DFT results

When the recoil ejection of Cl from the surface of reconstructed clean monoclinic HfO2(001) in which each replaced O then gave way to 2 Cl, at 0.9 per nm² (T = 0 K, cell area A = 1.06 nm², E_recoil = 6.837 eV, outward and ⊥ surface, outermost Cl bound to 1 surface Hf, single trajectory) is calculated with r2SCAN molecular dynamics (remark: the fragment may still share charge with the slab where its flight was stopped), the Cl kinetic energy perpendicular to the surface at 82.98 fs is 1.65 eV. We ran r2SCAN molecular dynamics on the recoil ejection of Cl from the surface of surface formed when 1.6 Cl atoms per nm² are added to clean Ge(100) with p(2×2) dimer buckling (T = 0 K, cell area A = 1.28 nm², E_recoil = 4.011 eV, outward and ⊥ surface, outermost Cl bound to 1 surface Ge, single trajectory) and found that its Cl kinetic energy perpendicular to the surface at 13.16 fs is 3.07 eV, its Cl kinetic energy perpendicular to the surface at 24.93 fs is 2.16 eV, its Cl kinetic energy perpendicular to the surface at 42.28 fs is 1.31 eV, its Cl kinetic energy perpendicular to the surface at 64.3 fs is 0.83 eV and its Cl kinetic energy perpendicular to the surface at 90.46 fs is 0.61 eV.